First-principles data

| crystal | space group | case | functional | remark | result |
|---|---|---|---|---|---|
| MoCl(ads) on I-precovered Mo(110) with an I areal density of 6.2 × 10^14 cm⁻² | - | surface cell area 1.12 nm² | rev-vdW-DF2 | - | nearest-neighbour distance from adsorbate Mo to surface Mo 2.39 Å; d_Mo–Cl of the adsorbed species 2.34 Å |
| gas-phase reaction MoO2Br2 + SiF(OH)(OSiH3)2 → MoO(OSiF(OSiH3)2)(OH)Br2 | - | second reactant: a molecular model of a silanol beside a fluoride; surface modeled: silica | ωB97X-D3(BJ) | - | Hirshfeld charge of the molybdenum atom in the product 0.89 e |
| amorphous InGaZnO_x (In/Ga/Zn molar ratio 4/2/3) | - | O atom (bonded to 2 In and 1 Zn at 1.89 to 2.05 Å) (the higher in coupling of 2 such), defect-free quenched configuration #3 | r2SCAN with semicore states | such values missed their lab check; a learned potential made the glass | NQCC C_Q for ¹⁷O 5.63 MHz |
| MoO2Cl2 on mono-F-terminated Si(100)-(2×1), both dimer atoms carrying one F each | - | intact molecule, surface coverage 0.85 nm^-2 | RPBE-D3//r2SCAN+rVV10 | not checked against measurements; a bond of the surface opens | E_slab+ads − E_slab − E_ads,free -0.43 eV |
| amorphous InGaZnO_x (In/Ga/Zn molar ratio 2/1/1) | - | O atom (bonded to 1 In, 1 Ga and 1 Zn; 3.92 Å from the defect) at an O vacancy (charge 0; the missing O was bonded to 3 In and 1 Ga; nearest metals In at 1.5 Å, In at 1.9 Å, Ga at 2.4 Å, In at 2.8 Å and Zn at 3.2 Å) | LAK on r2SCAN geometries | such values missed their lab check; a learned potential made the glass; includes a lasting rearrangement of the glass | NQCC C_Q for ¹⁷O 3.38 MHz |
| β-Ga2O3 | C2/m | Si at the Ga position (Si(Ga)), defect charge +1, Ga site with coordination number 4, local symmetry Cs | PBEsol at r2SCAN's lattice | - | mean Si–O distance (defect Si to 4 O neighbours) 1.662 Å |
| Ni(acac)2 adsorbed on Ni/Si-terminated NiSi(111) precovered with 2.6 H per nm² | - | 1.54 nm² cell, acac: acetylacetonate | RPBE//rev-vdW-DF2 | the same calculation in rev-vdW-DF2 missed its lab check on clean surfaces | chemisorption or physisorption energy (negative if bound) 0.43 eV |
| metathesis reaction MoO2Br2 + SiCl4 → MoO2BrCl + SiBrCl3 in the gas phase | - | - | transition-state theory with Eckart tunneling on CCSD(T)//ωB97X-D3(BJ) | not checked against measurements; its basis overbinds saddles with such heavy atoms, so the barrier is probably too low | log₁₀ of the second-order rate constant (cm³ molecule⁻¹ s⁻¹) in the infinite-pressure limit at 100 °C -33.3; log₁₀ of the second-order rate constant (cm³ molecule⁻¹ s⁻¹) in the infinite-pressure limit at 200 °C -29.5; log₁₀ of the second-order rate constant (cm³ molecule⁻¹ s⁻¹) in the infinite-pressure limit at 300 °C -26.9; log₁₀ of the second-order rate constant (cm³ molecule⁻¹ s⁻¹) in the infinite-pressure limit at 400 °C -25.1 |